Computed values

Calculations on the reaction Si-H + NH3 → Si-NH2 + H2 of one molecule with one Si-H bond in hydrogenated amorphous silicon nitride (SiN:H) with 20% H (modelled as Si44N62H26) (at one 1.46 Å bond picked as typical, with the attacked Si bonded to 1 H and 3 N, and the leaving H to 1 Si, at the transition state) with r2SCAN+rVV10 (remark: the glass is a bond-switching model) yield a partial-Hessian imaginary frequency (remaining host atoms fixed) of 1421 cm-1, a Si···H separation of the attacked centre and the leaving atom of 1.83 angstrom, a distance of the molecule's nitrogen atom from the attacked silicon atom of 1.86 angstrom, a separation of the migrating hydrogen from the molecule-derived nitrogen of 1.31 angstrom and a separation between the leaving and transferred hydrogen atoms of 1.01 angstrom.

Calculations on an extra Cu atom in borophosphosilicate glass with three B and two P to 14 Si (charge +1, Fermi level at mid-gap, mean over cells' lowest sites) with DD-PBE0 on r2SCAN geometries (remark: not checked against measurements; the glass is a bond-switching model) yield a solution energy referenced to the isolated Cu atom of -2.96 eV.

With CCSD(T)//ωB97X-D3(BJ), we obtain for the gas-phase dissociative ionization e⁻ + BH(NHMe)2 → BH(NHMe) + NHMe⁺ (rearranged) + 2 e⁻ (remark: not checked against measurements) an Eth (thermochemical, 0 K) of 11.19 eV.

Calculations on the gas-phase dissociative ionization e⁻ + CoEt(CO)3 → Co(CO)3⁺ + C2H5 + 2 e⁻ with ωB97M-V//ωB97X-D3(BJ) (remark: not checked against measurements; far from the other functionals; the double hybrid and the other functionals disagree) yield an Eth (thermochemical, 0 K) of 8.53 eV.

With rev-vdW-DF2, we obtain for the step RhCl(PF3)2* + H* → Rh(PF3)2* + HCl* on Rh(111) with a preadsorbed H coverage of 12.7 nm⁻² (slab area 1.57 × 10⁻¹⁴ cm² per cell) (remark: this method missed its lab check on clean surfaces' barriers; the clean surface's cell may differ in width; the clean surface's value is doubtful) a transition-state destabilisation relative to the clean surface, both energies referenced to the gas (positive = less stable) of 0.21 eV.

With HSE06-D3(BJ)//r2SCAN+rVV10, we obtain for the reaction O-H* + HfCp(NMe2)3 → O-Hf(C5H5)(NMe2)2* + HNMe2 (first ligand exchange) on hydroxylated monoclinic ZrO2(001), with 7.5 bridging OH per nm² (simulation box cross-sectional area: 1.07 nm2) (remark: not checked against measurements; a ligand has slipped in that state) an energy of adsorption of the unreacted species (exothermic taken as negative) of -1.58 eV.

With ωB97M-V//ωB97X-D3(BJ), we obtain for the gas-phase ion-pair formation e⁻ + HfCpMe → HfCp⁺ + CH3⁻ + e⁻ (remark: not checked against measurements; spin-contaminated; a ground state's spin is unsure) an Eth (thermochemical, 0 K) of 9.05 eV.

With rev-vdW-DF2, we obtain for Al(CH3)2F adsorbed on Mo(321) (remark: this method missed its lab check on binding energies) an adsorption Gibbs free energy ΔG_ads(T, p) at T = 200 °C and p = 10 Pa, harmonic approximation of -0.97 eV, an adsorption Gibbs free energy ΔG_ads(T, p) at T = 300 °C and p = 10 Pa, harmonic approximation of -0.68 eV and an adsorption Gibbs free energy ΔG_ads(T, p) at T = 400 °C and p = 10 Pa, harmonic approximation of -0.39 eV.

Calculations on the reaction Ru(PhEt)(chd)* + O* → Ru(cyclo[CH2CHCHCHCHCH])(PhEt)* + OH* on Ru(0001) precovered with 7.5 O per nm² (1.59 nm² cell, PhEt: ethylbenzene, chd: 1,3-cyclohexadiene) with r2SCAN+rVV10//rev-vdW-DF2 (remark: the same calculation in rev-vdW-DF2 missed its lab check on clean surfaces' barriers) yield an activation energy Ea (reference: reactants adsorbed separately) of 1.14 eV.

Calculations on the reaction O(surface) + 2 HCl(g) → 2 Cl(surface) + H2O(g) on surface obtained from clean α-Al2O3(0001) by exchanging 7.3 O/nm² for 2 Cl apiece (periodic surface cell, 1.37 nm² in area) with RPBE//r2SCAN+rVV10 (remark: not checked against measurements; a rebuilt layer, which a real surface needn't reach) yield a coverage-averaged reaction energy, 0 → this coverage of -0.28 eV and a mean ΔE_rxn from 5.1 nm⁻² up to this coverage of 0.69 eV.

Calculations on CaIr2Ge2 (I4/mmm) (r2SCAN structure) with LAK yield a resistivity–mean free path product for transport along a, constant-λ approximation of 22.9 ×10⁻¹⁶ Ω m², a ρλ along the c axis at constant λ of 14.3 ×10⁻¹⁶ Ω m² and a ρ×λ figure of merit (constant mean free path, from the isotropic average of the conductivity tensor) of 19.1 ×10⁻¹⁶ Ω m².

With ωB97M-V//ωB97X-D3(BJ), we obtain for gaseous Mo(EtCp)⁻ (septet, anion of: (ethylcyclopentadienyl)molybdenum) an electronic energy of the triplet relative to the septet of 0.64 eV.

With ωB97M-V//ωB97X-D3(BJ), we obtain for the gas-phase DI process e⁻ + Co(SiCl3)(CO)3 → 2e⁻ + Co(SiCl3)(CO)2⁺ + CO (remark: not checked against measurements; far from the other functionals; the double hybrid and the other functionals disagree) an Eth (thermochemical, 0 K) of 8.21 eV.

Calculations on a surface O atom (bonded to 2 Hf, and to C of the adsorbate; 0.5 Å below the adsorbate-free surface's top heavy atom) beside intact adsorbed hexafluoroacetylacetone (enol) on hydroxylated (-111) surface of monoclinic HfO2 with 2.3 terminal and 2.3 bridging OH groups per nm² (surface concentration Γ = 0.76 nm⁻²) with PBEsol ΔSCF on r2SCAN+rVV10 geometries (remark: its lab check passed, but had no case like this; at best metastable, as a reacted form is lower; a bond of the surface opens) yield a binding energy Eb of the oxygen 1s level with respect to the vacuum level of the surface without adsorbates (calibrated to one measured line) of 537.10 eV and an O 1s chemical shift referenced to the substrate's own O 1s line of 1.75 eV.

Calculations on the O atom (of those within 4 Å) whose 1s level changes most at an O vacancy holding two H (charge 0) in amorphous In-Ga-Zn-O (In:Ga:Zn = 1:1:2) with r2SCAN ΔSCF (remark: not checked against measurements; a learned potential made the glass; some sites include a lasting rearrangement of the glass) yield an avg. ΔBE(O 1s) (5 sites, vs. mean O BE of the defect-free film) of -0.10 eV, a minimum ΔEB(O 1s) over 5 sites, referenced to the mean for O in the defect-free film of -0.81 eV, a maximum ΔEB(O 1s) over 5 sites, referenced to the mean for O in the defect-free film of 0.31 eV and a 1σ width of the O 1s core-level shift (CLS) distribution for 5 sites of 0.49 eV.

Calculations on a wurtzite Al0.67Sc0.33N(0001) film sandwiched between two Mo(110) electrodes under short-circuit boundary conditions (8 cation monolayers, alloy ordered with zigzag chains of the minor cation, misfit taken up by straining the bcc Mo, atomically abrupt interfaces, no domain walls) with r2SCAN+rVV10 (remark: not checked against measurements) yield an Ez in the film (+z along the out-of-plane polarization) of 2.1 MV/cm.

Calculations on polar orthorhombic (space group No. 29) Hf0.5Zr0.5O2 co-substituted with Al (12.5% of cation sites) and Ce (6.25% of cation sites) plus compensating O-site vacancies (3.12% of O sites) (zero stress, one Hf13Zr13Al4Ce2O62 special quasirandom structure (SQS)) with r2SCAN+rVV10 yield a mean static dielectric constant at fixed strain of 26.7, a long-axis (a) static dielectric constant, strain-clamped of 21.7, a static dielectric constant along b at fixed strain of 25.2 and a static relative permittivity εr along the polar c-axis at constant strain of 33.1.

With PBE0-D3(BJ)//ωB97X-D3(BJ), we obtain for IrCl(CO)3 + Zn(C2H5)2 → Ir(C2H5)(CO)3 + Zn(C2H5)Cl (gas-phase ligand exchange) (remark: not checked against measurements) a molar reaction enthalpy ΔrH at T = 298 K of -49.7 kJ mol⁻¹.

Calculations on an O atom (bonded to 2 In, 1 Ga and 1 Zn at 1.86 to 2.23 Å) in amorphous In-Ga-Zn-O (In:Ga:Zn = 2:2:1) (pristine, quenched model 1) with r²SCAN (remark: such values missed their lab check; a learned potential made the glass) yield a ¹⁷O quadrupole coupling C_Q (eQV_zz/h) of 0.99 MHz and a η (EFG) of 0.72.

With ωB97M-V//ωB97X-D3(BJ), we obtain for gaseous C8H10 (SMILES CC(C)C1=CC=C[C]1) (remark: not checked against measurements) an adiabatic electron affinity (AEA) of 1.69 eV.

Calculations on an O atom (neighbours Ga at 1.85 Å (which has 4 O), Ga at 1.89 Å (4 O), Zn at 1.98 Å (4 O)) in amorphous In-Ga-Zn oxide (In:Ga:Zn = 1:3:2) (defect-free, quenched sample 1, 1 eV broadening, energy scale calibrated to ZnO's measured peak) with r2SCAN with a full core hole (remark: not checked against measurements; a learned potential made the glass) yield an O K-edge absorption cross section at the 1st of 3 peaks of 1.49 Mb, an oxygen K-edge photoabsorption cross section at peak 2 of 3 of 0.55 Mb and an O K-edge XANES peak cross-section (peak 3 of 3) of 0.36 Mb.

Calculations on a gallium antisite on the arsenic site (Ga_{As}) in zinc-blende gallium monoarsenide (charge -1, spin 1/2, about C3v symmetry, nucleus: As with 4 Ga at 2.45 Å, 7.96 Å from the atom with the most spin, mean of 3 alike) with PBEsol on HSE06 geometries (remark: the isotropic part lacks core polarization; in a test radical the isotropic part was over 25% off the all-electron value) yield a Fermi contact hyperfine constant of ⁷⁵As of 4.17 MHz and a ⁷⁵As anisotropic hyperfine constant b (A∥ = a + 2b) of 3.92 MHz.

Calculations on the reaction O-SiHCl2* + H2O → O-SiHCl(OH)* + HCl (co-reactant's ligand exchange; following O-H* + SiHCl3 → O-SiHCl2* + HCl; the grafted Si is bonded to one O of the surface) on a-InGaZnO4 with 6.9 OH/nm² (slab model with a 1.16 nm² lateral cell) with RPBE//r2SCAN+rVV10 (remark: not checked against measurements; one patch of a glass that a learned potential made) yield a precursor-state adsorption energy before reaction (negative = bound) of -0.29 eV, a net reaction energy including product desorption, from separated reactants to separated products of -0.06 eV, a reaction energy at the most stable site found, from separated reactants to separated products of -0.30 eV, a reaction energy ΔE, separated reactants → adsorbed products (before desorption) of -0.01 eV and an energy needed to release the adsorbed product into the gas phase of -0.05 eV.

Calculations on single Cr atom on freestanding 1H-phase MoSe2 monolayer with two Se vacancies on opposite faces at nearest sites with RPBE on r2SCAN+rVV10 geometries (remark: not checked against measurements; assumes that the spin changes freely) yield a permeation barrier across the sheet, referenced to the landing site of 1.89 eV.